DFT results

Compound  Symmetry  Case  Functional  Remark  Result
rhombohedral Bi  R-3m  Al substituting for Bi, 1 in 32  PBEsol  doubtful  energy of substitution 0.8 eV
CoSn2  I4/mcm  Ta substituting for Co, 1 in 8  HSE06  -  energy of substitution 0.1 eV
CsVSe3  C2221, no. 20  neutral Se vacancy (next to 2 V), 40-atom supercell, elemental reference states  SevenNet-l3i5 (machine-learned potential)  -  energy of formation -0.2 eV
CaCuO2(110) surface  Cmmm, no. 65  8.1-Å-thick slab  HSE06  -  near-Fermi-level density of states (DOS, window half-width ≈ 0.2 eV) 0.173 states/eV per atom
K2ScRuO6  Fm-3m, no. 225  neutral Sc-on-K antisite, simulation box of 40 atoms  r2SCAN  -  mean radial displacement of the defect's first coordination shell (positive outward) -0.083 Å; maximum atomic displacement in the host lattice 0.221 Å
Hf3SnN2  P63/mmc, no. 194  -  r2SCAN  -  near-Fermi-level density of states (DOS, window half-width ≈ 0.4 eV) 0.267 states/eV per atom
Ga8RhSe7  Pm  middle pair  rVV10  -  energy change ΔE on forming the pair from isolated defects -0.195 eV
YZr5In6(001) surface  Immm, no. 71  20.0-Å-thick slab  LDA  doubtful: it includes the strain energy of another functional's geometry  specific surface energy 1.6 J m⁻²
Li3Al2GaO6  C2/m, no. 12  -  PBEsol  -  mean electronic dielectric constant ε_∞ 3.317; long-wavelength refractive index n_∞ averaged over polarisation directions 1.821
Ca2AlO4  I4/mmm, no. 139  Si at the Al position, sublattice concentration 1/5  SevenNet-l3i5 (machine-learned potential)  -  energy of substitution -1.4 eV
BaHfAs2(11-20) surface  R-3m, no. 166  6.0-Å-thick slab  mBEEF  -  near-Fermi-level density of states (DOS, window half-width ≈ 0.2 eV) 0.560 states/eV per atom
WCrB(100) surface  Immm, no. 71  6.1-Å-thick slab  PBEsol  -  vacuum work function 4.5 eV
D019 Ti3Sn(10-11) surface  -  3.4-Å-thick slab  HISS  doubtful: it includes the strain energy of another functional's geometry  specific surface energy 2.0 J m⁻²
Ti2Ru(010) surface  Cmcm, no. 63  19.8-Å-thick slab  r²SCAN+D3(BJ)-ATM  -  specific surface energy 2.8 J m⁻²
PdTe2  Pnma  -  HISS  -  near-Fermi-level density of states (DOS, window half-width ≈ 0.4 eV) 0.334 states/eV per atom
ordered In0.2Ga0.2Al0.6Sb  Imm2, no. 44  -  HSEsol  -  computed minimum direct band gap 1.233 eV
ordered In1.5Ga1.5BAs4  Pm, no. 6  Zn at the In position (site 1 of 3), sublattice concentration 1/6  PET-OMat-S (machine-learned potential)  -  energy of substitution -0.1 eV
ScTi3Co4Ni4  Cm, no. 8  -  PBEsol  -  near-Fermi-level density of states (DOS, window half-width ≈ 0.4 eV) 1.241 states/eV per atom; spin polarisation near the Fermi level -6.51 %; largest single-site spin moment (m_max) 0.325 Bohr magnetons; E_mix (ref. ScTi3Co8 and ScTi3Ni8, both R3m) 14.97 meV per atom
Fe4CoSb4  I4/m, no. 87  -  PBEsol  -  net magnetization 0.9 μB/atom
Sr4FeSbO8  Cmmm, no. 65  neutral Sr vacancy (site 2 of 2), simulation box of 28 atoms  TASK  not the ground state; doubtful  computed largest E_g near the Fermi energy 0.693 eV
V3Cu  Pm-3n, no. 223  neutral vanadium-on-Cu antisite, simulation box of 32 atoms  PBEsol  -  near-Fermi-level density of states (DOS, window half-width ≈ 0.4 eV) 1.294 states/eV per atom; total spin magnetic moment of the cell 0.000 Bohr magnetons; largest single-site spin moment (m_max) 0.000 Bohr magnetons
Pt  I4/mmm  Y substituting for Pt, 1 in 36  r2SCAN  -  unit-cell parameter a 2.794 Å; lattice parameter c 3.972 Å; mean distance between the dopant and its 12 nearest neighbours 2.825 Å; volume change per atom 1.385 %
Pd4Sn  Fdd2, no. 43  -  HISS  -  near-Fermi-level density of states (DOS, window half-width ≈ 0.2 eV) 0.317 states/eV per atom
ordered Mg0.5Hg0.5S  Cm, no. 8  -  PBEsol  -  G_VRH 16.77 GPa; modulus of elasticity (Hill average) 45.90 GPa; Poisson's ratio (Voigt–Reuss–Hill average) 0.369; longitudinal wave velocity of the polycrystalline aggregate 4.010 km s⁻¹; v_t (polycrystal) 1.828 km s⁻¹; Debye temperature from elastic constants 212.9 K
Cu3BiO4  Pm-3n, no. 223  S at the O position, sublattice concentration 1/16  r2SCAN  -  energy of substitution 1.9 eV
InAuNiSn(010) surface  C2/m, no. 12  10.3-Å-thick slab  r²SCAN+rVV10  -  near-Fermi-level density of states (DOS, window half-width ≈ 0.2 eV) 0.474 states/eV per atom
ordered In0.8Al0.2P0.8Sb0.2(100) surface  I-4m2, no. 119  4.2-Å-thick slab  r2SCAN  -  electron affinity χ 3.5 eV
Fe5Al4Si(110) surface  P4/mmm, no. 123  4.0-Å-thick slab  vdW-DF2  -  spin polarisation near the Fermi level -54.34 %; largest single-site spin moment (m_max) 1.843 Bohr magnetons
Fe6Co2N  -  (101) film, about 8 Å thick (on the ordered crystal's own axes)  r2SCAN  -  net magnetization 2.3 μB/atom
MgZn2Se2Te  Imm2, no. 44  Ag at the Mg position, sublattice concentration 1/5  HSE06  -  computed largest E_g near the Fermi energy 1.160 eV; computed E_gap (HOMO-LUMO) 0.575 eV; total spin magnetic moment of the cell 1 Bohr magnetons; largest single-site spin moment (m_max) 0.225 Bohr magnetons
La2Pd4NiSb3  P-4m2, no. 115  neutral Ni-on-Sb antisite (5-fold site), simulation box of 30 atoms  HISS  -  near-Fermi-level density of states (DOS, window half-width ≈ 0.4 eV) 0.450 states/eV per atom
ordered CdS0.5Se0.5  P-1, no. 2  Br at the S position (site 1 of 2), sublattice concentration 1/9  WC  -  computed E_gap (HOMO-LUMO) 0.000 eV